Simulation summary

r²SCAN gives Cu$_3$In (P6$_3$/mmc, No. 194) a shear modulus μ of 37 GPa and a Young's modulus of elasticity of 102 GPa.
r2SCAN+rVV10 predicts that LiAs3O8 (C2/m) has a shear modulus μ of 131 GPa and a Young's modulus of elasticity of 319 GPa.
r2SCAN+rVV10 gives BaHfSb2 (R-3m) a shear modulus μ of 31 GPa and a Young's modulus of elasticity of 78 GPa.
r²SCAN predicts that W2MoGaSi5 (C2) has a shear modulus μ of 165 GPa and a Young's modulus of elasticity of 397 GPa.
r2SCAN+rVV10 predicts that Cs2Mo6Te3Se3 (P-6) has a shear modulus μ of 17 GPa and a Young's modulus of elasticity of 43 GPa.
r²SCAN predicts that Ca$_2$Ni$_{14}$B (P4$_2$/mnm, No. 136) has a shear modulus μ of 78 GPa and a Young's modulus of elasticity of 200 GPa.
DFT-LDA predicts that KCa2Y2ZrSb2Te2Cl (P4/nmm) has a shear modulus μ of 27 GPa and a Young's modulus of elasticity of 68 GPa.
GGA-PBEsol predicts that GaThO (R$\bar{3}$m, No. 166) has a shear modulus μ of 52 GPa and a Young's modulus of elasticity of 135 GPa.